Calculated properties

polar orthorhombic (Pca21) HfO2 with La on 12.5% of the cation sites and Mo on 6.25% of the cation sites, stress-free, one quasi-random Hf26La4Mo2O64 cell, single domain, axis 1 the long one and 3 along the polarization as counted from fluorite / r2SCAN (remark: not checked against measurements) / stiffness tensor element c$_{44}$: 75 GPa / stiffness tensor element c$_{55}$: 53 GPa / stiffness tensor element c$_{66}$: 92 GPa
the gas-phase ligand exchange Sc(CH3)2Cl + Al(CH3)3 → Sc(CH3)3 + Al(CH3)2Cl / PW6B95-D3(BJ)//ωB97X-D3(BJ) (remark: not checked against measurements) / enthalpy of reaction at 298 K: 66.7 kJ mol⁻¹
an intermediate of the gas-phase ligand exchange YCl3 + Al(C2H5)3 → Y(C2H5)Cl2 + Al(C2H5)2Cl, singlet, with both the old and the new bonds / r2SCAN-D4//ωB97X-D3(BJ) (remark: not checked against measurements) / ΔH_298 with respect to the isolated reactants: -149.4 kJ mol⁻¹
2H-aluminum nitride, Ti-O pair ($\mathrm{Ti_{Al}}$–$\mathrm{O_{N}}$), charge -1, spin 3/2, about C1 symmetry, nucleus: Ti with 3 N at 2.06 to 2.21 Å and 1 O at 2.16 Å, part of the defect and with the most spin / r2SCAN on HSE06 geometries / spin density integrated over the atom's Voronoi cell: 1.870 electrons
Co$_{2}$Si (dicobalt silicide) (space group Pnma), antisite disorder, Bragg–Williams S = 0.51 (1 perfect order, 0 complete disorder), ferromagnetic initial moments, no thermal vibrations, orientationally averaged, spin-up and spin-down channels conducting in parallel / PBEsol + Kubo-Greenwood (remark: not checked against measurements; may be somewhat high, as the method gives the perfect crystal a resistivity too; spin mixing could raise it; unreliable and perhaps mostly an artifact, as the method gives even the perfect crystal a sizable resistivity; the host has few or slow carriers, so it may be off severalfold; any ferromagnetism of this host is weak, and may not be real; a cell changed shape, which a film might not allow) / electrical resistivity in the T → 0 limit: 133 uOhm cm
the gas-phase insertion HfI4 + GeH2 → Hf(GeH2I)I3 / PW6B95-D3(BJ)//ωB97X-D3(BJ) (remark: the same calculation in ωB97M-V missed its lab check on transition metals' reaction enthalpies; the bond is only partly broken in the product) / enthalpy of reaction at 298 K: -122.4 kJ mol⁻¹
reaction PtCl2(CO)2* → PtCl2(CO)* + CO* on Si-terminated PtSi(011) (axes b < a < c) precovered with 15.8 Si per nm², 1.58 nm² surface supercell / rev-vdW-DF2 (remark: this method missed its lab check on clean surfaces' barriers; the search may have missed a lower arrangement of the layer; only an estimate, as no saddle converged) / E$_{a}$,app (from the gas-phase reactant): -1.01 eV
MoP (space group P-6m2), Ni migration by the vacancy mechanism, on Mo's site, paired with a vacancy of Mo, rich limits set by the pure elements or spontaneous vacancies, ignoring other compounds / RPBE on r2SCAN geometries (remark: the same calculation in r2SCAN missed its lab check; diffusion in real samples may be far faster) / diffusion activation energy at the equilibrium vacancy concentration under Mo-rich conditions: 5.51 eV / diffusion activation energy at the equilibrium vacancy concentration under P-rich conditions: 4.26 eV
amorphous indium gallium zinc oxide with an atomic ratio of In:Ga:Zn = 2:1:1, O atom (neighbours Ga at 1.89 Å (which has 5 O), In at 2.14 Å (6 O), In at 2.18 Å (6 O), In at 2.48 Å (6 O)), quenched, defect-free, sample ID 8, 1 eV broadening applied, energy calibrant: measured ZnO peak / r2SCAN with a full core hole (remark: such values missed their lab check; a learned potential made the glass) / O K-edge onset energy (σ = 0.25 Mb): 532.07 eV / spectral centroid E$_{c}$ of the oxygen K-edge absorption in the range 528 to 548 eV: 538.38 eV / X-ray absorption peak energy E$_{p}$ (O K edge, 1st of 3 peaks): 533.9 eV / O K-edge absorption peak energy (2nd of 3 peaks): 536.5 eV / position of the 3rd of 3 oxygen K-edge X-ray absorption peaks: 539.1 eV
adsorbed rhenium cluster of 2 atoms on single-layer WS$_{2}$, best structure from the search, no reaction with the substrate / HSE06+D3(BJ)//r2SCAN+rVV10 (remark: the same calculation in r2SCAN+rVV10 missed its lab check; the intact adatom is only metastable; rests on an intact structure that is metastable against reacting with the surface) / binding energy per atom relative to isolated adatoms (positive = bound): 1.53 eV / energy cost of splitting off one atom as an isolated adatom: 3.06 eV
wurtzite gallium nitride (space group P6$_{3}$mc), Mn-In pair ($\mathrm{Mn_{Ga}}$–$\mathrm{In_{Ga}}$), charge +2, spin 1, about C1 symmetry, nucleus: N with 1 Mn at 1.82 Å and 3 Ga at 2.04 Å, 1.82 Å from the atom with the most spin, mean of 2 alike / HSE06 / l = 1 component of the spin population in the atom's PAW sphere: -0.062 electrons
N-decorated V_O near the interface between the (100) face of orthorhombic Hf$_{0.5}$Zr$_{0.5}$O$_{2}$ and amorphous Al$_{2}$O$_{3}$, a-Al$_{2}$O$_{3}$ side of interface 1, d = 0.0 Å / HSE06 (remark: one site in one model; this method missed its lab check) / Fermi-contact term A$_{iso}$ for N-14, atom of highest spin density, q = +2: 19.1 MHz
clean Ta(110) surface, surface Ta atom (bonded to 10 Ta, and to C and O of the adsorbate; level with the adsorbate-free surface's top heavy atom; one of 4 alike) beside the adsorbed product of the step Ru(dmbd)(CO)3 → Ru(dmbd)(CO)2* + CO* (dmbd = 2,3-dimethylbutadiene), at a coverage of 0.81/nm² / r2SCAN+rVV10 (remark: the product may have lower forms) / shortest Ta–Ta bond length: 2.81 Å / d$_{max}$(Ta–Ta): 3.34 Å / surface–adsorbate Ta–C bond length: 2.20 Å / surface–adsorbate Ta–O bond length: 2.29 Å
alpha-alumina, Zr-La pair ($\mathrm{Zr_{Al}}$–$\mathrm{La_{Al}}$), charge 0, spin 1/2, about C3 symmetry, nucleus: La with 9 O at 2.15 to 2.95 Å, part of the defect, 3.04 Å from the atom with the most spin / DD-PBE0 on HSE06 geometries / spin density integrated over the atom's Voronoi cell: 0.079 electrons
GaAs (gallium arsenide) (space group F$\bar{4}$3m), ordered alloy with Si on 1 of 8 Ga sites, neutral Ga$_{7}$SiAs$_{8}$ supercell, space group F$\bar{4}$3m, (111)[11$\bar{2}$] shear, all other stress components relaxed / r2SCAN / normal strain ε$_{n}$ across the shear plane at γ = 1.4%: 0.1 % / normal strain ε$_{n}$ across the shear plane at γ = 3.5%: 0.4 % / normal strain ε$_{n}$ across the shear plane at γ = 7%: 0.7 % / normal strain ε$_{n}$ across the shear plane at γ = 10.5%: 0.8 % / normal strain ε$_{n}$ across the shear plane at γ = 14%: 0.9 % / normal strain ε$_{n}$ across the shear plane at γ = 17.5%: 0.8 %
non-crystalline In-Ga oxide of metal composition In:Ga = 1:2, O atom (bonded to 1 In and 2 Ga; to 1 In and 3 Ga without the defect; 3.22 Å from the defect) at an O vacancy (charge 0; the missing O was bonded to 2 In and 1 Ga; nearest metals In at 1.6 Å, Ga at 1.8 Å, In at 2.7 Å, Ga at 3.0 Å and Ga at 3.3 Å) / r2SCAN (remark: such values missed their lab check; a learned potential made the glass) / C_Q(¹⁷O): -2.58 MHz / EFG tensor asymmetry: 0.74